TiNbO4 in I-4m2, +2.4% biaxial strain in the (001) plane by MACE-MPA-0 (machine-learned potential) → strain energy 12.01 meV atom⁻¹, average in-plane stress (σxx + σyy)/2 (tensile > 0) 6.177 GPa
TaWMo2Se8 in #187, biaxial ε∥ = -1%, (11-20) plane by GFN1-xTB (tight binding) → density of states within about 0.4 eV of the Fermi energy 0.282 states/eV per atom
TiVO4 in #119, biaxial ε∥ = +2.4%, (001) plane by PBE → density of states within about 0.2 eV of the Fermi energy 0.574 states/eV per atom, spin polarisation in the vicinity of the Fermi level 94.64 %, largest on-site spin moment 0.968 μB, strain energy 10.77 meV atom⁻¹, average in-plane stress (σxx + σyy)/2 (tensile > 0) 6.590 GPa
ZrSn2S6 in C2/m, -2.25% biaxial strain in the (001) plane by HSE06@PBE → computed Eg^dir 2.290 eV
Ba2TiTaO6 in #123 by SevenNet-l3i5 (machine-learned potential) → lowest optical phonon frequency at Γ (imaginary shown as negative) 89.26 cm-1
Pt2PdNiSi4 in #6, biaxial ε∥ = -1.5%, (010) plane by PET-OMat-S (machine-learned potential) → cell volume per atom 14 Å^3/atom
BeCu3O4 in #156 by SevenNet-l3i5 (machine-learned potential) (remark: without LO-TO splitting) → highest-frequency Γ mode without LO–TO splitting 669 cm-1
Mg3Zn5O8 in Pm, +2% uniaxial strain along [001] by HSE06@PBE → computed E_gap 3.4 eV
HgZnSe2 in P3m1 by optB88-vdW → lowest optical phonon frequency at Γ (imaginary shown as negative) 24.06 cm-1
LaScO3 in #140 by r2SCAN → hole effective mass (harmonic mean over directions) 0.813 mₑ
MnAl in #221, sheared by +3% between the [110] and [001] axes by r2SCAN (remark: doubtful) → strain energy 4.928 meV atom⁻¹, shear stress 3.582 GPa
RbYF4 in R-3m, on the lattice of KYF4 by PBEsol → lowest optical phonon frequency at Γ (imaginary shown as negative) 71.31 cm-1
Ti2NbW3Al10 in #99 by PET-OMAD-S (machine-learned potential) → cell volume per atom 15 Å^3/atom
Ru5Co in #187 by PBEsol (remark: doubtful) → density of states within about 0.2 eV of the Fermi energy 0.904 states/eV per atom, largest on-site spin moment 1.108 μB
YSc3Ga3N7 in I4mm, on the lattice of YSc3In3N7 by PBE (remark: doubtful: a control may not isolate what it is meant to, or may not be quite as described) → mean distance to the closest neighbouring atom 2.124 Å, average distance from the Ga site to its 6 nearest neighbors 2.244 Å
Co2Ni2SiGe in #187 by LDA → density of states within about 0.2 eV of the Fermi energy 0.737 states/eV per atom